Sc3Ru2Si (scandium ruthenium silicide) in P4/mmm, #123, lattice parameters set to Sc3Ru2Ga values by DFT-r2SCAN => phonon resistivity ρph perpendicular to c at room temperature 7.615 uOhm cm, c-axis resistivity due to electron-phonon scattering at room temperature 21.42 uOhm cm, electron-phonon mass enhancement parameter λ 0.222, electronic mean free path at room temperature 16.25 nm
GaAl2P2As in I-4m2, +4.5% uniaxial strain along [110] by GFN1-xTB (tight binding) => energy difference ΔE with respect to the unstrained lattice 9.209 meV/atom, uniaxial normal stress (compression negative) 3.117 GPa
NiPdAg4 intermetallic in Pmmm, #47, lattice parameters set to PtPdAg4 values by DFT-HSE06 => DOS within ~0.2 eV of EF 0.285 states/eV per atom
BeZn2S3 (beryllium zinc sulfide) in Imm2, #44, at 3 gigapascals by DFT (LDA) => volume per atom 16.3 Å3/atom
Ca2NiAuIn4 intermetallic in Amm2, #38 by DFT-HSE06 => longitudinal sound velocity vl (polycrystalline) 3.874 km s⁻¹, polycrystalline shear wave velocity 2.224 km s⁻¹, Debye temperature from elastic wave velocities 259.5 K
CaMgPd2Zn in I-4m2 by AM05 (remark: doubtful: it includes the strain energy of another functional's geometry) => formation energy from the elements -0.49 eV/atom
MoWS6 (molybdenum tungsten sulfide) in C2/m, #12 by SCAN+rVV10 => volume per atom 18.9 Å3/atom
Ca2MoCuN2 (calcium molybdenum copper nitride) in Pmmm, #47 by DFT-r2SCAN => spin polarization near the Fermi level -54.57 %, unscreened plasma energy averaged over polarisation directions 3.935 eV, product of resistivity and electron mean free path, averaged over directions 16.97 10⁻¹⁶ Ω m²
Na2InGaTe4 (sodium indium gallium telluride) in I-42m, #121 by rSCAN (remark: doubtful: it includes the strain energy of another functional's geometry) => formation energy from the elements -0.68 eV/atom
MgZn3Te4 in Pm by DFT-r2SCAN => length of lattice vector a 7.203 Å, b lattice parameter 4.367 Å, cell parameter along the c axis 7.598 Å, crystallographic density Dx 5.078 g/cm³, nearest-neighbor distance averaged over all atoms 2.664 Å, lattice parameter β (conventional cell) 90.03 deg
CoNiSn4 intermetallic in P4/mmm, #123 by DFT (LDA) => formation energy from the elements -0.09 eV/atom
ScIn3GaN5 (scandium indium gallium nitride) in R3m, #160 by DFT-r2SCAN => theoretical E_gap 0.68 eV
VFe3 in Pm-3m, +0.5% uniaxial strain along [111] by CHGNet 0.3.0 (machine-learned potential) => lowest optical-branch frequency at the BZ center (negative for an imaginary mode) 146.3 cm-1
Ir3PtGa4 intermetallic in P4/mmm, #123 by PET-OMat-S (machine-learned potential) => c44 39.86 GPa, isotropic Poisson ratio (VRH) 0.383, longitudinal sound velocity vl (polycrystalline) 4.190 km s⁻¹, polycrystalline shear wave velocity 1.822 km s⁻¹, Debye temperature from elastic wave velocities 250.8 K
ZrTiTa4Mo6 intermetallic in C2/m, #12, at 7.5 gigapascals by DFT-r2SCAN => lowest optical-branch frequency at the BZ center (negative for an imaginary mode) 110.9 cm-1
LiFeCl4 in Cmmm by DFT-HSE06 => crystallographic density Dx 2.497 g/cm³, nearest-neighbor distance averaged over all atoms 2.385 Å, length of lattice vector a 7.978 Å, b lattice parameter 9.531 Å, cell parameter along the c axis 3.579 Å, Cl-site bond length averaged over the 3 nearest neighbours 2.530 Å
Na3VS2Se2 in Fmm2, #42 by PET-OMAD-S (machine-learned potential) => lowest optical-branch frequency at the BZ center (negative for an imaginary mode) 71.48 cm-1
Mg4ZnSe5 (magnesium zinc selenide) in R3m, #160, +3% axial strain along [1-100] at fixed cross-section by HISS => theoretical E_gap 3.22 eV
LiTaIrAl intermetallic in F-43m, #216 by DFT-PBEsol => harmonic mean of the directional hole effective masses 0.272 m_0, Hill-averaged shear modulus GH 106.0 GPa, Young's modulus (Voigt–Reuss–Hill average) 268.3 GPa, c11 278.5 GPa, c12 147.0 GPa
HfSnS4 (hafnium tin sulfide) in P3m1, #156, +1.5% (0001) biaxial strain, out-of-plane dimension fixed by vdW-DF-C09 => energy difference ΔE with respect to the unstrained lattice 5.016 meV/atom, average in-plane normal stress (+ tensile, − compressive) 2.315 GPa
CuAuSn intermetallic in I4/mmm, #139 by MACE-MPA-0 (machine-learned potential) => volume per atom 18.9 Å3/atom
Sc6InGaN8 in R3m by DFT-r2SCAN => formation energy from the elements -1.64 eV/atom
Li2PbGeSe3S in Cm, #8 by DFT-HSE06 => mean interatomic distance between selenium and its 3 nearest neighbouring atoms 2.508 Å, mean interatomic distance between sulfur and its 3 nearest neighbouring atoms 2.380 Å
AuS2I in C2221 by PET-OMat-S+D3(BJ) (machine-learned potential) => formation energy from the elements -0.15 eV/atom